The ligand transfer F* + AlCl(CH3)2 → Cl* + AlF(CH3)2, which hands Cl to a top Ga atom (originally bonded to 3 F and 2 O; already with 2 Cl in place of as many F) on fluorinated β-Ga2O3(010) with 11.6 F/nm² (1.37 nm² cell) was studied in rev-vdW-DF2//r2SCAN+rVV10 (remark: r2SCAN+rVV10 missed its lab check on barriers; a higher saddle may lie on the way; the surface is metastable, as it has a lower form), where its activation barrier relative to the adsorbed state equals 0.75 eV and its transition-state energy relative to the separated reactants equals -1.14 eV.

One H2O molecule in amorphous Si36N22C28H54 (SiCN:H, [H] = 39 at.%) (at one cell's lowest site, centred 2.08 Å from the nearest atom of the undisturbed glass, closest contact H to H 1.69 Å, at rest) was studied in r2SCAN+rVV10 (remark: the glass is a bond-switching model; for the intact gas, which may also react with the glass), where its largest harmonic wavenumber of the guest species with the host immobilized equals 3820 cm⁻¹, its ω_harm of the guest (2nd highest mode, fixed host) equals 3650 cm⁻¹, its 3rd highest harmonic frequency from the guest-only partial Hessian equals 1600 cm⁻¹, its 4th highest harmonic normal-mode frequency of the gas species with the glass network fixed equals 400 cm⁻¹, its 5th highest harmonic normal-mode frequency of the gas species with the glass network fixed equals 290 cm⁻¹ and its 6th highest harmonic normal-mode frequency of the gas species with the glass network fixed equals 190 cm⁻¹.

Within r2SCAN+rVV10//rev-vdW-DF2, AlBr(CH3CH(CH2)CH3)3 adsorbed on the mixed Al–Sc termination of Al3Sc(111) (remark: the same calculation in rev-vdW-DF2 missed its lab check) is found to have an E_f (vs. Al(s), HBr(g), CH4(g), H2(g)) of 5.62 eV.

CO2(ads) on CH-precovered Ir(111) with a CH areal density of 3.9 × 10^14 cm⁻² (1.03 nm² cell) was studied in rev-vdW-DF2 (remark: this method missed its lab check on clean surfaces), where its chemisorption or physisorption energy (negative if bound) equals -0.22 eV and its ΔΔE_ads vs. clean surface (positive = weaker binding) equals -0.05 eV.

Tetrakis(dimethylamido)hafnium adsorbed on a full inhibitor layer of 3-hexyne (bound by hexyne → C6H9* + ½ H2; 2.7 per nm²), less one molecule per cell, on bare Cu(111) (1.48 nm² cell) was studied in rev-vdW-DF2//r2SCAN+rVV10 (remark: not checked against measurements), where its adsorption energy for molecular (undissociated) adsorption, negative if favourable equals -0.75 eV.

A surface O atom (bonded to 2 Zr, and to Si of the adsorbate; 0.1 Å above the adsorbate-free surface's top heavy atom) beside reacted SiH2Cl2 (split into ClH2Si (on O and Zr) and Cl (on Zr)) on clean monoclinic ZrO2(-111) slab (coverage 0.75 per nm²) was studied in r2SCAN ΔSCF on r2SCAN+rVV10 geometries (remark: its lab check passed, but had no case like this; other products may be lower), where its O 1s binding energy (referenced to the vacuum level of the adsorbate-free surface, calibrated to one measured line) equals 536.41 eV, its O 1s core-level shift with respect to the substrate line equals 1.26 eV, its initial-state contribution to the substrate-referenced oxygen 1s binding-energy shift equals 0.43 eV and its ΔBE_final(O 1s) vs. substrate peak equals 0.83 eV.

Within rev-vdW-DF2, a 4-layer stack of MoSe2 in AbA CaC AbA BaB stacking (sites lettered from the bottom, anions in capitals) (remark: not checked against measurements) is found to have a ⟨φ⟩_2 − ⟨φ⟩_1 (layer averages of the electrostatic potential at the atoms, numbered from the lowest layer) of 61.4 mV, a ⟨φ⟩_3 − ⟨φ⟩_2 (layer averages of the electrostatic potential at the atoms, numbered from the lowest layer) of -51.9 mV and a ⟨φ⟩_4 − ⟨φ⟩_3 (layer averages of the electrostatic potential at the atoms, numbered from the lowest layer) of -11.5 mV.

A C atom (in COS; bonded to O and S, and to Si of the surface) of reacted COS (inserted into a surface Si-Si bond) on Si(100)-(2×1):H with H–Si–Si–H dimers (coverage 0.85 per nm²) was studied in r2SCAN on r2SCAN+rVV10 geometries (remark: other products may be lower), where its Bader effective charge of carbon in the ground state equals 0.40 e.